According to rSCAN, cubic Ga<sub>4</sub>Sb<sub>3</sub>N (P-43m, #215) (remark: doubtful: it includes the strain energy of another functional's geometry) has a mixing enthalpy with respect to F-43m GaSb and F-43m GaN of 337.2 meV/atom.